First-principles data

## ZrPtIn(110) slab (F-43m, no. 216), 11.2 Å thick
SG4 results
work function: 3.87 eV

## 2H-TaSe2 (P6_3/mmc, no. 194), Sb_Ta, 1/8 substitution
HSE06+D3(BJ) results
substitution energy: 3.63 eV

## Sc4Ru7Ge6 (Im-3m, no. 229)
r2SCAN+rVV10 results
density of states within about 0.4 eV of the Fermi level: 0.697 states/eV per atom

## TaPt8(110) slab (I4/mmm, no. 139), 11.8 Å thick
WC results
density of states within about 0.2 eV of the Fermi level: 0.994 states/eV per atom